Calculated properties

Calculations on an O atom (neighbours Ga at 1.90 Å (which has 4 O), Ga at 1.99 Å (4 O), Ga at 2.08 Å (6 O), Ga at 2.09 Å (5 O); 2.26 Å from the defect) at an O vacancy (charge +1; the missing O was bonded to 3 Ga; nearest metals Ga at 1.7 Å, Ga at 1.9 Å, Ga at 2.0 Å, Ga at 3.1 Å and Ga at 3.4 Å) in non-crystalline Ga2O3 with r2SCAN (remark: not checked against measurements; a learned potential made the glass; this form is never the stable one in HSE06) yield a Fermi contact coupling A_iso of ¹⁷O of -146 MHz, a principal value of A(¹⁷O) with the smallest magnitude of -127 MHz, an intermediate-magnitude ¹⁷O A-tensor principal component of -128 MHz and a principal ¹⁷O hyperfine coupling constant of largest magnitude of -184 MHz.
Calculations on an O atom (neighbours Ga at 1.85 Å (which has 4 O), Ga at 1.89 Å (4 O), Ga at 1.97 Å (3 O); 3.5 Å from the defect) at an O vacancy holding one H (charge 0; as H on metal; the missing O was bonded to 1 Ga and 3 Zn; nearest metals Ga at 1.6 Å, Zn at 2.0 Å, Zn at 2.1 Å, Zn at 2.8 Å and Ga at 3.2 Å) in amorphous gallium zinc oxide with an atomic Ga:Zn ratio of 1:5 with LAK on r²SCAN geometries (remark: not checked against measurements; a learned potential made the glass; this form is never the stable one in HSE06) yield a Fermi contact coupling A_iso of ¹⁷O of -57.0 MHz, a principal value of A(¹⁷O) with the smallest magnitude of -49.9 MHz, an intermediate-magnitude ¹⁷O A-tensor principal component of -50.0 MHz and a principal ¹⁷O hyperfine coupling constant of largest magnitude of -71.1 MHz.
With HSE06 on r²SCAN geometries, we obtain for an O atom (neighbours Ga at 1.83 Å (which has 3 O), In at 2.16 Å (5 O), In at 2.21 Å (6 O); 2.78 Å from the defect) at an O vacancy (charge +1; the missing O was bonded to 1 In, 1 Ga and 1 Zn; nearest metals Ga at 1.9 Å, In at 2.1 Å, Zn at 2.1 Å, Zn at 3.4 Å and Ga at 3.5 Å) in amorphous InGaZnO_x (In/Ga/Zn molar ratio 1/2/1) (remark: not checked against measurements; a learned potential made the glass; this form is never the stable one in HSE06) a Fermi contact coupling A_iso of ¹⁷O of -68.0 MHz, a principal value of A(¹⁷O) with the smallest magnitude of -48.0 MHz, an intermediate-magnitude ¹⁷O A-tensor principal component of -48.0 MHz and a principal ¹⁷O hyperfine coupling constant of largest magnitude of -107 MHz.
Calculations on an O atom (neighbours Ga at 1.84 Å (which has 4 O), In at 2.05 Å (3 O), In at 2.19 Å (5 O); 1.9 Å from the defect) at an O vacancy holding one H (charge 0; as H on metal; the missing O was bonded to 3 In and 1 Ga; nearest metals In at 1.6 Å, Ga at 2.2 Å, In at 2.3 Å, In at 3.3 Å and Ga at 3.6 Å) in amorphous In-Ga oxide (In:Ga = 1:1) with HSE06 on r²SCAN geometries (remark: not checked against measurements; a learned potential made the glass; this form is never the stable one in HSE06) yield a Fermi contact coupling A_iso of ¹⁷O of -35.5 MHz, a principal value of A(¹⁷O) with the smallest magnitude of -20.8 MHz, an intermediate-magnitude ¹⁷O A-tensor principal component of -21.2 MHz and a principal ¹⁷O hyperfine coupling constant of largest magnitude of -64.4 MHz.
With r2SCAN, we obtain for an O atom (neighbours Ga at 1.81 Å (which has 3 O), Ga at 1.94 Å (5 O), In at 2.11 Å (5 O); 4.58 Å from the defect) at an O vacancy holding one H (charge 0; as H on metal; the missing O was bonded to 1 In and 2 Zn; nearest metals Zn at 1.9 Å, In at 2.4 Å, Zn at 2.9 Å, Ga at 3.1 Å and Ga at 3.4 Å) in low-density amorphous InGaZnO4 (5.24 g/cm³) (remark: not checked against measurements; a learned potential made the glass; the structure isn't a minimum in HSE06; this form is never the stable one in HSE06) a Fermi contact coupling A_iso of ¹⁷O of -28.1 MHz, a principal value of A(¹⁷O) with the smallest magnitude of -16.6 MHz, an intermediate-magnitude ¹⁷O A-tensor principal component of -16.9 MHz and a principal ¹⁷O hyperfine coupling constant of largest magnitude of -50.7 MHz.
Calculations on an O atom (neighbours Ga at 1.85 Å (which has 4 O), Ga at 1.89 Å (4 O), Ga at 1.89 Å (3 O); 3.06 Å from the defect) at an O vacancy holding one H (charge 0; as H on metal; the missing O was bonded to 3 Ga; nearest metals Ga at 1.6 Å, Ga at 2.1 Å, Ga at 2.1 Å, Zn at 3.4 Å and Ga at 3.5 Å) in amorphous gallium zinc oxide with an atomic Ga:Zn ratio of 2:1 with LAK on r²SCAN geometries (remark: not checked against measurements; a learned potential made the glass; this form is never the stable one in HSE06) yield a Fermi contact coupling A_iso of ¹⁷O of -73.5 MHz, a principal value of A(¹⁷O) with the smallest magnitude of -64.9 MHz, an intermediate-magnitude ¹⁷O A-tensor principal component of -65.2 MHz and a principal ¹⁷O hyperfine coupling constant of largest magnitude of -90.5 MHz.
Calculations on an O atom (neighbours In at 2.07 Å (which has 5 O), In at 2.07 Å (4 O), In at 2.09 Å (6 O); 3.92 Å from the defect) at an O vacancy holding one H (charge 0; as H on metal; the missing O was bonded to 1 In, 1 Ga and 1 Zn; nearest metals Ga at 1.8 Å, Zn at 1.9 Å, In at 2.7 Å, Zn at 3.0 Å and Zn at 3.3 Å) in amorphous InGaZnO_x (In/Ga/Zn molar ratio 2/1/2) with HSE06 on r²SCAN geometries (remark: not checked against measurements; a learned potential made the glass; it may ionize in a larger cell; this form is never the stable one in HSE06) yield a Fermi contact coupling A_iso of ¹⁷O of -62.1 MHz, a principal value of A(¹⁷O) with the smallest magnitude of -51.9 MHz, an intermediate-magnitude ¹⁷O A-tensor principal component of -52.3 MHz and a principal ¹⁷O hyperfine coupling constant of largest magnitude of -82.0 MHz.
Calculations on an O atom (neighbours Ga at 1.86 Å (which has 4 O), Ga at 1.90 Å (4 O), Ga at 2.08 Å (5 O); 1.71 Å from the defect) at an O vacancy (charge +1; the missing O was bonded to 2 Ga and 1 Zn; nearest metals Ga at 1.7 Å, Ga at 2.5 Å, Zn at 2.8 Å, Ga at 3.4 Å and Ga at 3.6 Å) in amorphous gallium zinc oxide with an atomic Ga:Zn ratio of 5:1 with r2SCAN (remark: not checked against measurements; a learned potential made the glass; it may ionize in a larger cell; this form is never the stable one in HSE06) yield a Fermi contact coupling A_iso of ¹⁷O of -134 MHz, a principal value of A(¹⁷O) with the smallest magnitude of -126 MHz, an intermediate-magnitude ¹⁷O A-tensor principal component of -126 MHz and a principal ¹⁷O hyperfine coupling constant of largest magnitude of -151 MHz.
With LAK on r²SCAN geometries, we obtain for an O atom (neighbours In at 2.10 Å (which has 5 O), Zn at 2.11 Å (4 O), In at 2.17 Å (6 O), In at 2.25 Å (5 O); 2.44 Å from the defect) at an O vacancy holding two H (charge +1; as two H on metals; the missing O was bonded to 2 In and 1 Zn; nearest metals Zn at 1.8 Å, In at 2.1 Å, In at 2.2 Å, In at 3.2 Å and In at 3.4 Å) in amorphous indium zinc oxide with an atomic In:Zn ratio of 1:1 (remark: a learned potential made the glass; the structure isn't a minimum in HSE06; this form is never the stable one in HSE06) a Fermi contact coupling A_iso of ¹⁷O of -17.0 MHz, a principal value of A(¹⁷O) with the smallest magnitude of -5.4 MHz, an intermediate-magnitude ¹⁷O A-tensor principal component of -5.6 MHz and a principal ¹⁷O hyperfine coupling constant of largest magnitude of -39.8 MHz.
With LAK on r²SCAN geometries, we obtain for an O atom (neighbours Ga at 1.87 Å (which has 4 O), Zn at 1.91 Å (4 O), Ga at 2.01 Å (5 O); 3.15 Å from the defect) at an O vacancy (charge +1; the missing O was bonded to 1 In and 2 Zn; nearest metals Zn at 1.7 Å, Zn at 2.2 Å, In at 2.2 Å, Zn at 2.8 Å and In at 3.2 Å) in amorphous InGaZnO_x (In/Ga/Zn molar ratio 1/1/2) (remark: not checked against measurements; a learned potential made the glass; it may ionize in a larger cell; this form is never the stable one in HSE06) a Fermi contact coupling A_iso of ¹⁷O of -31.0 MHz, a principal value of A(¹⁷O) with the smallest magnitude of -26.2 MHz, an intermediate-magnitude ¹⁷O A-tensor principal component of -26.3 MHz and a principal ¹⁷O hyperfine coupling constant of largest magnitude of -40.4 MHz.
Calculations on an O atom (neighbours Zn at 1.99 Å (which has 4 O), In at 2.10 Å (4 O), In at 2.13 Å (6 O), In at 2.54 Å (7 O); 3.53 Å from the defect) at an O vacancy (charge +1; the missing O was bonded to 3 In and 1 Ga; nearest metals In at 2.0 Å, In at 2.2 Å, In at 2.3 Å, Ga at 2.9 Å and Zn at 3.2 Å) in amorphous In-Ga-Zn oxide (In:Ga:Zn = 3:1:2) with LAK on r²SCAN geometries (remark: not checked against measurements; a learned potential made the glass; this form is never the stable one in HSE06) yield a Fermi contact coupling A_iso of ¹⁷O of -44.8 MHz, a principal value of A(¹⁷O) with the smallest magnitude of -31.1 MHz, an intermediate-magnitude ¹⁷O A-tensor principal component of -31.3 MHz and a principal ¹⁷O hyperfine coupling constant of largest magnitude of -72.2 MHz.
Calculations on an O atom (neighbours Zn at 2.00 Å (which has 4 O), Zn at 2.07 Å (4 O), In at 2.13 Å (3 O), In at 2.22 Å (5 O); 5.96 Å from the defect) at an O vacancy holding one H (charge 0; as H on metal; the missing O was bonded to 4 Zn; nearest metals Zn at 1.7 Å, Zn at 1.8 Å, Zn at 2.3 Å, Zn at 3.2 Å and Zn at 3.4 Å) in amorphous In-Zn oxide (In:Zn = 1:2) with HSE06 on r²SCAN geometries (remark: not checked against measurements; a learned potential made the glass; this form is never the stable one in HSE06) yield a Fermi contact coupling A_iso of ¹⁷O of -52.7 MHz, a principal value of A(¹⁷O) with the smallest magnitude of -39.6 MHz, an intermediate-magnitude ¹⁷O A-tensor principal component of -40.3 MHz and a principal ¹⁷O hyperfine coupling constant of largest magnitude of -78.1 MHz.
With r2SCAN, we obtain for an O atom (neighbours Ga at 1.87 Å (which has 4 O), Ga at 1.98 Å (3 O), Ga at 2.04 Å (5 O), In at 2.40 Å (6 O); 2.9 Å from the defect) at an O vacancy (charge +1; the missing O was bonded to 3 Ga; nearest metals Ga at 1.8 Å, Ga at 2.3 Å, Ga at 2.7 Å, Ga at 2.9 Å and Ga at 3.0 Å) in amorphous indium gallium oxide with an atomic In:Ga ratio of 1:2 (remark: not checked against measurements; a learned potential made the glass; it may ionize in a larger cell; this form is never the stable one in HSE06) a Fermi contact coupling A_iso of ¹⁷O of -101 MHz, a principal value of A(¹⁷O) with the smallest magnitude of -94.0 MHz, an intermediate-magnitude ¹⁷O A-tensor principal component of -94.0 MHz and a principal ¹⁷O hyperfine coupling constant of largest magnitude of -117 MHz.
Calculations on an O atom (neighbours Ga at 1.86 Å (which has 3 O), Ga at 1.92 Å (4 O), In at 2.19 Å (5 O); H at 2.24 Å; 1.88 Å from the defect) at an O vacancy holding one H (charge 0; as H on metal; the missing O was bonded to 3 Ga; nearest metals Ga at 1.9 Å, Ga at 1.9 Å, Ga at 2.5 Å, Ga at 3.3 Å and Ga at 3.3 Å) in amorphous InGaZnO_x (In/Ga/Zn molar ratio 1/3/2) with r2SCAN (remark: not checked against measurements; a learned potential made the glass; this form is never the stable one in HSE06) yield a Fermi contact coupling A_iso of ¹⁷O of -73.7 MHz, a principal value of A(¹⁷O) with the smallest magnitude of -61.9 MHz, an intermediate-magnitude ¹⁷O A-tensor principal component of -62.7 MHz and a principal ¹⁷O hyperfine coupling constant of largest magnitude of -96.6 MHz.
With LAK on r²SCAN geometries, we obtain for an O atom (neighbours Ga at 1.82 Å (which has 4 O), Zn at 1.92 Å (4 O), Zn at 1.97 Å (4 O); 2.42 Å from the defect) at interstitial H (charge 0; as H on metal; nearest metals Zn at 1.8 Å, Zn at 1.9 Å, Zn at 2.2 Å, Zn at 2.6 Å and Zn at 2.8 Å) in amorphous gallium zinc oxide with an atomic Ga:Zn ratio of 1:1 (remark: a learned potential made the glass; the structure isn't a minimum in HSE06; this form is never the stable one in HSE06) a Fermi contact coupling A_iso of ¹⁷O of -43.0 MHz, a principal value of A(¹⁷O) with the smallest magnitude of -25.0 MHz, an intermediate-magnitude ¹⁷O A-tensor principal component of -25.3 MHz and a principal ¹⁷O hyperfine coupling constant of largest magnitude of -78.9 MHz.
Calculations on an O atom (neighbours Ga at 1.84 Å (which has 3 O), Zn at 2.07 Å (5 O), In at 2.21 Å (5 O), In at 2.56 Å (5 O); 2.49 Å from the defect) at an O vacancy holding one H (charge 0; as H on metal; the missing O was bonded to 3 In and 1 Ga; nearest metals In at 2.2 Å, Ga at 2.5 Å, In at 2.7 Å, In at 2.9 Å and Zn at 3.4 Å) in amorphous InGaZnO_x (In/Ga/Zn molar ratio 5/1/6) with HSE06 on r²SCAN geometries (remark: not checked against measurements; a learned potential made the glass; it may ionize in a larger cell; this form is never the stable one in HSE06) yield a Fermi contact coupling A_iso of ¹⁷O of -45.4 MHz, a principal value of A(¹⁷O) with the smallest magnitude of -33.9 MHz, an intermediate-magnitude ¹⁷O A-tensor principal component of -34.4 MHz and a principal ¹⁷O hyperfine coupling constant of largest magnitude of -67.9 MHz.
Calculations on an O atom (neighbours Ga at 1.85 Å (which has 3 O), Ga at 1.97 Å (6 O), Zn at 2.02 Å (4 O), Zn at 2.12 Å (4 O); 3.33 Å from the defect) at an O vacancy holding one H (charge 0; as H on metal; the missing O was bonded to 2 Ga and 1 Zn; nearest metals Zn at 1.9 Å, Ga at 2.0 Å, Ga at 2.0 Å, Zn at 2.5 Å and Ga at 3.3 Å) in amorphous Ga-Zn oxide (Ga:Zn = 1:2) with LAK on r²SCAN geometries (remark: not checked against measurements; a learned potential made the glass; it may ionize in a larger cell; this form is never the stable one in HSE06) yield a Fermi contact coupling A_iso of ¹⁷O of -47.2 MHz, a principal value of A(¹⁷O) with the smallest magnitude of -37.9 MHz, an intermediate-magnitude ¹⁷O A-tensor principal component of -38.0 MHz and a principal ¹⁷O hyperfine coupling constant of largest magnitude of -65.8 MHz.
Calculations on an O atom (neighbours Ga at 1.83 Å (which has 3 O), Zn at 2.17 Å (4 O), In at 2.21 Å (5 O), In at 2.22 Å (6 O); 3.08 Å from the defect) at an O vacancy (charge +1; the missing O was bonded to 1 In, 1 Ga and 2 Zn; nearest metals Ga at 1.7 Å, Zn at 2.1 Å, Zn at 2.2 Å, In at 2.4 Å and Zn at 3.5 Å) in amorphous InGaZnO_x (In/Ga/Zn molar ratio 4/2/3) with HSE06 on r²SCAN geometries (remark: not checked against measurements; a learned potential made the glass; this form is never the stable one in HSE06) yield a Fermi contact coupling A_iso of ¹⁷O of -30.8 MHz, a principal value of A(¹⁷O) with the smallest magnitude of -19.4 MHz, an intermediate-magnitude ¹⁷O A-tensor principal component of -19.8 MHz and a principal ¹⁷O hyperfine coupling constant of largest magnitude of -53.2 MHz.
With r2SCAN, we obtain for an O atom (neighbours Zn at 1.93 Å (which has 4 O), In at 2.04 Å (4 O), In at 2.21 Å (5 O), In at 2.30 Å (5 O); 2.46 Å from the defect) at an O vacancy (charge +1; the missing O was bonded to 2 In and 1 Ga; nearest metals In at 1.7 Å, Ga at 2.0 Å, In at 2.3 Å, In at 3.0 Å and In at 3.4 Å) in amorphous InGaZnO_x (In/Ga/Zn molar ratio 3/1/1) (remark: not checked against measurements; a learned potential made the glass; it may ionize in a larger cell; this form is never the stable one in HSE06) a Fermi contact coupling A_iso of ¹⁷O of -76.0 MHz, a principal value of A(¹⁷O) with the smallest magnitude of -57.0 MHz, an intermediate-magnitude ¹⁷O A-tensor principal component of -59.0 MHz and a principal ¹⁷O hyperfine coupling constant of largest magnitude of -111 MHz.
With r2SCAN, we obtain for an O atom (neighbours Ga at 1.91 Å (which has 4 O), Ga at 1.97 Å (4 O), Ga at 2.10 Å (4 O); 1.66 Å from the defect) at an O vacancy (charge +1; the missing O was bonded to 3 Ga; nearest metals Ga at 1.8 Å, Ga at 1.8 Å, Ga at 2.0 Å, Ga at 3.3 Å and Ga at 3.5 Å) in amorphous indium gallium oxide with an atomic In:Ga ratio of 1:5 (remark: not checked against measurements; a learned potential made the glass; this form is never the stable one in HSE06) a Fermi contact coupling A_iso of ¹⁷O of -97.0 MHz, a principal value of A(¹⁷O) with the smallest magnitude of -86.0 MHz, an intermediate-magnitude ¹⁷O A-tensor principal component of -87.0 MHz and a principal ¹⁷O hyperfine coupling constant of largest magnitude of -117 MHz.
Calculations on an O atom (neighbours Zn at 1.93 Å (which has 4 O), Zn at 1.96 Å (4 O), Zn at 1.98 Å (4 O), Zn at 2.07 Å (4 O); 2.62 Å from the defect) at interstitial H (charge 0; as H on metal; nearest metals Zn at 1.7 Å, Zn at 1.8 Å, Zn at 2.1 Å, Zn at 3.0 Å and Zn at 3.1 Å) in amorphous indium zinc oxide with an atomic In:Zn ratio of 1:5 with LAK on r²SCAN geometries (remark: a learned potential made the glass; the structure isn't a minimum in HSE06; this form is never the stable one in HSE06) yield a Fermi contact coupling A_iso of ¹⁷O of -21.2 MHz, a principal value of A(¹⁷O) with the smallest magnitude of -4.4 MHz, an intermediate-magnitude ¹⁷O A-tensor principal component of -4.8 MHz and a principal ¹⁷O hyperfine coupling constant of largest magnitude of -54.3 MHz.
With HSE06 on r²SCAN geometries, we obtain for an O atom (neighbours Ga at 1.95 Å (which has 4 O), Zn at 1.99 Å (4 O), In at 2.22 Å (4 O), In at 2.27 Å (6 O); 2.79 Å from the defect) at an O vacancy (charge +1; the missing O was bonded to 4 In; nearest metals In at 1.8 Å, In at 2.1 Å, In at 2.2 Å, In at 2.6 Å and In at 3.6 Å) in amorphous InGaZnO_x (In/Ga/Zn molar ratio 4/1/1) (remark: not checked against measurements; a learned potential made the glass; this form is never the stable one in HSE06) a Fermi contact coupling A_iso of ¹⁷O of -60.9 MHz, a principal value of A(¹⁷O) with the smallest magnitude of -47.8 MHz, an intermediate-magnitude ¹⁷O A-tensor principal component of -48.0 MHz and a principal ¹⁷O hyperfine coupling constant of largest magnitude of -86.8 MHz.
Calculations on an O atom (neighbours Zn at 1.91 Å (which has 4 O), Zn at 1.97 Å (4 O), Zn at 2.01 Å (4 O), Ga at 2.15 Å (5 O); 2.49 Å from the defect) at interstitial H (charge 0; as H on metal; nearest metals Zn at 1.7 Å, In at 2.0 Å, Zn at 2.8 Å, Zn at 2.9 Å and Zn at 3.0 Å) in amorphous In-Ga-Zn oxide (In:Ga:Zn = 2:1:3) with HSE06 on r²SCAN geometries (remark: a learned potential made the glass; the structure isn't a minimum in HSE06; this form is never the stable one in HSE06) yield a Fermi contact coupling A_iso of ¹⁷O of -16.0 MHz, a principal value of A(¹⁷O) with the smallest magnitude of 0.5 MHz, an intermediate-magnitude ¹⁷O A-tensor principal component of 0.7 MHz and a principal ¹⁷O hyperfine coupling constant of largest magnitude of -49.1 MHz.
Calculations on an O atom (neighbours In at 2.06 Å (which has 5 O), In at 2.09 Å (5 O), In at 2.13 Å (6 O); 2.43 Å from the defect) at an O vacancy (charge +1; the missing O was bonded to 4 In; nearest metals In at 1.9 Å, In at 2.2 Å, In at 2.3 Å, In at 2.6 Å and In at 3.6 Å) in non-crystalline In2O3 with HSE06 on r²SCAN geometries (remark: not checked against measurements; a learned potential made the glass; it may ionize in a larger cell; this form is never the stable one in HSE06) yield a Fermi contact coupling A_iso of ¹⁷O of -42.4 MHz, a principal value of A(¹⁷O) with the smallest magnitude of -36.7 MHz, an intermediate-magnitude ¹⁷O A-tensor principal component of -37.0 MHz and a principal ¹⁷O hyperfine coupling constant of largest magnitude of -53.6 MHz.